DFT results

H_{i} (q = 0) in IrRuO4 [I4_1md, no. 109] (24-atom supercell) was studied in HISS, where its N(E) within ~0.4 eV of EF equals 0.266 states/eV per atom.
Within HSE12s, Y7LuC3N [R3m] is found to have a N(E) within ~0.4 eV of EF of 0.522 states/eV per atom.
Within HSE06, a neutral N vacancy in Mn2RuZnN [P4/mmm] (40-atom cell) is found to have a N(E) within ~0.4 eV of EF of 0.290 states/eV per atom, a total magnetic moment per cell of 0.001 μ_B and a largest atomic spin magnetic moment of 3.729 μ_B.
Within AM05, v_{Rb} (q = 0) in AgRb2Br3Cl [Amm2, no. 38] (28-atom supercell) is found to have a N(E) within ~0.4 eV of EF of 0.357 states/eV per atom.
Within HISS, ordered Sn0.4Ge0.6 [C2/m, no. 12] is found to have a N(E) within ~0.4 eV of EF of 0.035 states/eV per atom.
Hf4Co7Ge6 [Im-3m] was studied in HSEsol, where its N(E) within ~0.4 eV of EF equals 0.403 states/eV per atom.
SnY2N [P6_3/mmc, no. 194] was studied in PBEsol, where its N(E) within ~0.4 eV of EF equals 0.342 states/eV per atom.
Ge_{B} (q = 0) in Ir2Ba2BGe2 [C2/m, no. 12] (28-atom supercell) was studied in r²SCAN+SOC, where its N(E) within ~0.4 eV of EF equals 0.392 states/eV per atom.